[the study of a defect (r2SCAN+rVV10, against HSE06's band edges, with one trapped carrier's self-interaction removed)] orthorhombic AlTeI [Pnma, No. 62], Al-site Be (BeAl): defect's formation energy in mid-gap, under the growth that favours it = 0.65 eV, peak energy of the acceptor's emission = 1.73 eV
[band alignment (HSE06, as a correction to r2SCAN+rVV10)] orthorhombic SrNa₂TeI₂ [Pmmn, No. 59], (001) slab, against: InP: barrier for electrons from InP by HSE06 at the most stable face = 2.36 eV, barrier for holes from InP by HSE06 at the most stable face = -0.45 eV, limiting barrier from InP by HSE06 = -0.45 eV
[r²SCAN] monoclinic Mg₂SbN₃ [C2/m, No. 12]: density = 5.49 g/cm³, energy above competing phases = -17 meV/atom, cohesive energy = 3.92 eV/atom
[r²SCAN] Ti12In5C8 [P-6m2], (0001) surface: adsorption energy of whole H2O in r2SCAN = -0.21 eV